HfSc₂ in Cm by DFT-r2SCAN → density of states at the Fermi level with spin-orbit coupling 0.83 per eV per atom, cohesive energy per atom with spin-orbit coupling (SOC) 4.64 eV atom⁻¹
Ir₅Ti₂V in Pbam by DFT-r2SCAN → density of states at the Fermi level with spin-orbit coupling 0.56 per eV per atom, cohesive energy per atom with spin-orbit coupling (SOC) 6.51 eV atom⁻¹
IrRuTaZn in F4̄3m by DFT-r2SCAN → density of states at the Fermi level with spin-orbit coupling 0.07 per eV per atom, cohesive energy per atom with spin-orbit coupling (SOC) 5.96 eV atom⁻¹
Ag₂InTe₃ in Cc by r2SCAN+rVV10 → density of states at the Fermi level with spin-orbit coupling 0.44 per eV per atom
Cu₆PdPt₃ in P2₁/m by DFT-r2SCAN → density of states at the Fermi level with spin-orbit coupling 0.48 per eV per atom
P₂Rh₅SnY in P4/mmm by DFT-r2SCAN → density of states at the Fermi level with spin-orbit coupling 0.30 per eV per atom
Bi₇Sb₅ in Cm by r2SCAN+rVV10 → density of states at the Fermi level with spin-orbit coupling 0.03 per eV per atom
AgBa₂Pt in P2₁/m by DFT-r2SCAN → density of states at the Fermi level with spin-orbit coupling 0.57 per eV per atom
BiLa₃Ni₃ in P6₃/m by DFT-r2SCAN → density of states at the Fermi level with spin-orbit coupling 0.47 per eV per atom
B₂Ca₂Pd₆PtSr in R3̄m by DFT-r2SCAN → density of states at the Fermi level with spin-orbit coupling 0.21 per eV per atom
K₄O₄Pt in I4/m by DFT-r2SCAN → density of states at the Fermi level with spin-orbit coupling 0.41 per eV per atom, cohesive energy per atom with spin-orbit coupling (SOC) 3.49 eV atom⁻¹
AgIr₃La₂Sb₄ in P4̄m2 by DFT-r2SCAN → density of states at the Fermi level with spin-orbit coupling 0.45 per eV per atom
PtTa₂Te₆ in C2/m by r2SCAN+rVV10 → density of states at the Fermi level with spin-orbit coupling 0.22 per eV per atom
Al₄IrLaRh₂ in R3̄m by DFT-r2SCAN → density of states at the Fermi level with spin-orbit coupling 0.35 per eV per atom, cohesive energy per atom with spin-orbit coupling (SOC) 5.30 eV atom⁻¹
Ir₃Ti₂Zn₂ in C2/m by DFT-r2SCAN → density of states at the Fermi level with spin-orbit coupling 0.47 per eV per atom, cohesive energy per atom with spin-orbit coupling (SOC) 5.14 eV atom⁻¹
BaInPd₂Sb in P4/nmm by r2SCAN+rVV10 → density of states at the Fermi level with spin-orbit coupling 0.34 per eV per atom